DFT results

tetragonal BiOCl (P4/nmm), S on Cl's site; HSE06 hybrid DFT (remark: further charges may be stable); transition level above valence band (+3/+1) 1.30 eV; transition level below conduction band (+3/+1) 2.28 eV; transition level above valence band (+1/-1) 1.48 eV; transition level below conduction band (+1/-1) 2.10 eV
La0.125Sc0.875VO4 (I41/amd), random alloy; r2SCAN meta-GGA; volume 12.2 Å³ per atom
AsP5 (Cm), Si on P's site, site 2a at 0.6 0 0.7, in the growth that favours it most; r2SCAN+rVV10 with HSE06 band edges; formation energy with Fermi level in mid gap 0.84 eV
diantimony trisulfide (C2/m), point defect Mn$_{Sb}$, lattice site 4i, frac. coords [0.13, 0, 0.49]; HSE06 hybrid DFT; transition level above valence band (0/-1) 0.25 eV; transition level below conduction band (0/-1) 1.36 eV